DFT results

| Formula | Space group | System | Method | Remark | Result |
|---|---|---|---|---|---|
| magnesium silver gallium selenide Mg2AgGaSe4 | I-42m | - | optB88-vdW | - | directionally averaged hole effective mass (harmonic mean) 0.453 m₀ |
| Nb-Sn-Pb compound Nb2Sn3Pb | Fdd2 | - | GGA-PBEsol | - | density of states N(E) averaged over approximately E_F ± 0.4 eV 0.539 states/eV per atom; Voigt–Reuss–Hill shear modulus 50.52 GPa; E_Hill 130.5 GPa; ω_max(Γ) of the simulation cell 234.8 cm-1; mixing energy relative to NbSn2 and NbPb2 in the Fddd structure 8.378 meV per atom; Poisson's ratio (Voigt–Reuss–Hill average) 0.292 |
| Hf-Pd-Sn compound Hf2Pd9Sn | P4/mmm | point defect Au_Pd (site 1 of 4), 1 of 18 replaced | vdW-DF3-opt2 | - | density of states N(E) averaged over approximately E_F ± 0.4 eV 0.253 states/eV per atom |
| hafnium zirconium titanium silicide Hf2ZrTiSi8 | C222 | - | MACE-MPA-0 (machine-learned potential) | - | bulk modulus K 143 GPa |
| W-Co-Al compound WCo3Al2 | P4/mmm | - | PET-OMat-S (machine-learned potential) | without LO-TO splitting | highest-frequency Γ mode without LO–TO splitting 377 cm-1 |
| C1 Ga3 P3 Si1 | Pm | - | MS-B86bl | - | electron effective mass m* 0.24 m₀ |
| AuZn2Ga | P4/mmm | (110) surface, 7.4 Å film | HSE | doubtful | density of states N(E) averaged over approximately E_F ± 0.2 eV 0.241 states/eV per atom |
| indium gallium aluminum phosphide InGaAlP3 | Cc | (010) face, 5.9 Å thin film | r2SCAN+D3(BJ) | - | E_surf 1.11 J/m2 |
| Sr-Ni-Cu compound Sr2NiCu | P63/mmc | - | vdW-DF3-opt2 | - | density of states N(E) averaged over approximately E_F ± 0.2 eV 0.775 states/eV per atom |
| Cl4 Ga1 O1 Ta1 | C2 | free-standing 2D crystal, 1-layer slab | GGA-PBEsol | - | electron affinity 5.15 eV |
| Sc-Ru-Pd-Ga compound Sc4Ru2PdGa | R-3m | (11-20) face, 6.8 Å thin film | GGA-PBEsol | - | work function φ 3.94 eV |
| P2 S6 Zr1 | P42/m | point defect Sn_P, 1 of 8 replaced | r2SCAN+rVV10 | - | substitution energy E_sub 1.88 eV |
| titanium iron platinum antimonide Ti2FePtSb2 | I-42d | (110) face, 6.4 Å thin film | LDA | doubtful: it includes the strain energy of another functional's geometry | E_surf 1.97 J/m2 |
| LaPdNiSb2 | P4/nmm | (100) surface, 6.8 Å film | GGA-PBEsol | - | E_surf 1.01 J/m2 |
| La-Ru-Sn compound La3RuSn | P21/m | (010) face, 3.6 Å thin film | HISS | - | calculated energy gap 0.00 eV |
| titanium tantalum niobium carbide Ti2TaNbC4 | P4mm | - | HSE | - | calculated energy gap 0.00 eV |
| Ge1 Nb2 Pd2 Si1 | Pmn21 | - | GGA-PBEsol | - | formation enthalpy -0.66 eV/atom |
| niobium molybdenum selenide NbMo3Se8 | P-6m2 | point defect As_Se (site 2 of 4), 1 of 24 replaced | TPSS | - | density of states N(E) averaged over approximately E_F ± 0.4 eV 0.348 states/eV per atom |
| Rh-Cu compound RhCu5 | P4/mmm | (110) face, 5.5 Å thin film | r2SCAN+rVV10 | doubtful | density of states N(E) averaged over approximately E_F ± 0.2 eV 0.801 states/eV per atom |
| Nb-Ni-Cu compound Nb6NiCu | I4/mmm | (100) face, 11.6 Å thin film | r²SCAN | - | work function φ 4.36 eV |
| Ge1 O5 Sn1 Sr1 | C2/c | point defect Si_Sn, 1 of 4 replaced | r²SCAN | - | substitution energy E_sub -2.22 eV |
| ScCuZnAl | F-43m | neutral Sc-on-Zn antisite, 32-atom cell | GGA-PBEsol | - | density of states N(E) averaged over approximately E_F ± 0.4 eV 0.398 states/eV per atom |
| scandium nickel silicide ScNiSi3 | Cmmm | (100) face, 3.8 Å thin film | r²SCAN | - | E_surf 1.61 J/m2 |
| AuAg4In | Cmmm | (100) surface, 4.1 Å film | HSE | doubtful: it includes the strain energy of another functional's geometry | E_surf 0.86 J/m2 |